Simulation summary

PBEsol ΔSCF on r2SCAN+rVV10 geometries predicts that a surface Ir atom (bonded to H, O and 9 Ir, and to B of the adsorbate; 1.0 Å below the adsorbate-free surface's top heavy atom; one of 2 alike) beside intact adsorbed BH3 on Ir(111)-(2×2) with 0.25 ML of O in fcc sites (adsorbed at an areal density of 0.98/nm²) (remark: its lab check passed, but had no case like this; at best metastable, as a reacted form is lower) has an Ir 4f7/2 core-electron binding energy (CEBE) from E$_{F}$ on a scale anchored to one measured line of 61.13 eV and an E$_{B}$(Ir 4f7/2) − E$_{B}$(substrate Ir 4f7/2) of 0.32 eV.